Simulation summary

the reaction CH3OH* → CH3* + OH* on Ir(111) precovered with 1.9 hfac per nm² (1.61 nm² cell, hfac: hexafluoroacetylacetonate) was studied in RPBE//rev-vdW-DF2 (remark: the reactant is unbound in this method, so this means little), where its activation barrier from the adsorbed reactant equals 2.31 eV.

Within rev-vdW-DF2, the decomposition of *CH3OH to *CH3 and *OH on PF3-modified Ru(0001) (PF3 coverage 2.9 nm⁻²) (1.02 nm² cell) (remark: this method missed its lab check on clean surfaces' barriers; the program warned about an electronic state) is found to have an activation barrier from the adsorbed reactant of 1.69 eV, a reverse activation barrier from the separately adsorbed products of 2.50 eV, an energy of the transition state relative to the gas-phase reactant of 0.76 eV and an energy of the transition state less that on the clean surface, both relative to the gas of -0.16 eV.

Within optB88-vdW//rev-vdW-DF2, the reaction BH2OC(CH3)(CHC(CH3)(O))* → BHOC(CH3)(CHC(CH3)(O))* + H* on Rh(100) (remark: the same calculation in rev-vdW-DF2 missed its lab check; a lower, chelated state may have been missed) is found to have an activation barrier from the adsorbed reactant of 0.40 eV.

the reaction SiH3CH3* → SiH2CH3* + H* on Si-terminated C54-TiSi2(111) precovered with 10.3 Cl per nm² (1.36 nm² cell) was studied in optB88-vdW//rev-vdW-DF2 (remark: the same calculation in rev-vdW-DF2 missed its lab check on clean surfaces' barriers; the surface itself rearranges; the layer rearranges into a lower form than its reference; the layer has a lower arrangement that the search missed; the barrier may be too high, as the path starts above the reactants' lowest state; counts from the reactant's rearranged layer; the top may be too high, as its layer is in a higher form than the reactant's; may include a further rebuilding of the surface), where its activation barrier from the adsorbed reactant equals 1.67 eV.

on-surface decomposition Al(CH3CH(CH2)CH3)* → Al* + CH3CH(CH2)CH3* over Al/Ru-terminated RuAl(110) was studied in r2SCAN+rVV10//rev-vdW-DF2 (remark: the same calculation in rev-vdW-DF2 missed its lab check; the slab's lower magnetic state isn't used), where its activation barrier from the adsorbed reactant equals 0.93 eV.

Within RPBE//rev-vdW-DF2, the elementary step Mo(acac)3* → Mo(CH3C(O)CC(CH3)O)(acac)2* + H* on Mo(110) with 4.6 CH3 nm⁻² preadsorbed (1.75 nm² cell, acac: acetylacetonate) (remark: the reactant is unbound in this method, so this means little) is found to have an activation barrier from the adsorbed reactant of 0.74 eV.

Si2Cl6* dissociation to SiCl2SiCl3* + Cl* on the (111) face of Si-terminated CoSi2 carrying 3.6 CO per nm² (1.12 nm² cell) was studied in RPBE//rev-vdW-DF2 (remark: the reactant is unbound in this method, so this means little), where its activation barrier from the adsorbed reactant equals 1.69 eV.

the reaction SiCl2N(CH3)2* → N(CH3)2* + SiCl2* on Mo/Si-terminated tetragonal MoSi2(110) was studied in optB88-vdW//rev-vdW-DF2 (remark: the same calculation in rev-vdW-DF2 missed its lab check), where its activation barrier from the adsorbed reactant equals 0.95 eV.

Within r2SCAN+rVV10//rev-vdW-DF2, the reaction ZrHBr3* → ZrBr3* + H* on Al-terminated D023-ZrAl3(110) (remark: the same calculation in rev-vdW-DF2 missed its lab check) is found to have an activation barrier from the adsorbed reactant of 0.73 eV.

Within optB88-vdW//rev-vdW-DF2, Al(CH3)2Cl* → Al(CH3)Cl* + CH3* on CO-precovered (8.5 nm⁻²) Al/Ni-terminated NiAl(110) (0.94 nm² cell) (remark: the same calculation in rev-vdW-DF2 missed its lab check on clean surfaces' barriers; the barrier may be too high, as the path starts above the reactants' lowest state) is found to have an activation barrier from the adsorbed reactant of 0.72 eV.